Simulation summary

## a free-standing (111) film of 6 cation layers cut from polar orthorhombic (Pca21) Hf0.5Zr0.5O2, polar axis c, Hf and Zr in alternate planes, 1×2 cell, with 2 × (OH⁻ added on the positive face and H⁺ added on the negative face) per 91 Å² cell
LDA on r2SCAN+rVV10 geometries results
remark: not checked against measurements
E_surf (mean of both faces, relative to the crystal and free H2O at 0 K): 1.14 J/m²
E_form from bulk monoclinic P21/c and free molecular H2O at 0 K: 311.6 meV per cation
energy of the parent bulk crystal relative to the bulk monoclinic (P21/c) phase: 43.3 meV per cation
H2O uptake energy of the bare film, normalised to the number of charge pairs placed on its faces (negative if favourable): -2.740 eV

## unsupported 8-cation-layer ZrO2 (110) slab cleaved from the monoclinic P21/c phase, substitutional NH on O sites, 3 per side per 39 Å² cell
LDA on r2SCAN+rVV10 geometries results
remark: not checked against measurements
E_surf (mean of both faces, relative to the crystal and free NH3 and H2O at 0 K): 2.85 J/m²
energy above the monoclinic bulk (space group P21/c), with NH3 and H2O referenced to the free molecules at 0 K: 858.4 meV per cation
E_sub per O replaced by NH (referenced to the clean slab, NH3 consumed, H2O formed, negative if favored): 1.036 eV

## freestanding (011)-oriented antipolar Pbca HfO2 thin film with a thickness of 5 cation layers, indexed with a = 10.0 Å, b = 5.2 Å, c = 5.0 Å, no adsorbates
PBEsol on r2SCAN+rVV10 geometries results
remark: not checked against measurements; it may have no barrier to the lower form; only metastable
E_surf (mean of both faces): 1.80 J/m²
ΔE_tot w.r.t. the bulk P21/c phase: 854.5 meV per cation
absolute value of the vacuum-level discontinuity across the film: 0.00 eV